crystal & theory & remark & activation energy for migration of the Nb–vacancy pair on Ir sites [eV] \\
\hline
diffusive transport of niobium in the bulk of iridium & r2SCAN & this method missed its lab check & 2.81 \\